TiO2 in the rutile structure with Ge occupying 2 of the Ti sites in 8 formula units, Cm (No. 8), one SQS, σij = 0, ideal rutile frame with a ≤ b | r2SCAN+rVV10 (remark: this method missed its lab check; functionals disagree on whether it's polar; undoped rutile TiO2 comes out much too soft) | a-axis soft-mode frequency 29 cm^-1 | b-axis soft-mode frequency 29 cm^-1 | soft TO mode frequency for E ∥ c 250 cm^-1 | a-axis soft-mode contribution normalized to the a-axis ionic dielectric constant 0.34 | soft-mode fraction of the ionic dielectric constant along b 0.34 | ratio of the soft-mode dielectric strength to the ionic permittivity along c 0.67